Simulation summary

r2SCAN gives sodium tantalate (space group Cmcm) a conduction-band density-of-states effective mass of 1.2 m0, a conduction-band effective DOS at 300 K of 3.3e+19 cm⁻³, a ΔE to next CB of 0.02 eV, a mh of 1.9 m0, a mh* (DOS) of 4.5 m0 and an effective valence band density of states (300 K) of 2.4e+20 cm⁻³.